DFT results

monoclinic Sb2STe2 (#8), at 3 GPa by rev-vdW-DF2 -> volume 27.1 Å³/atom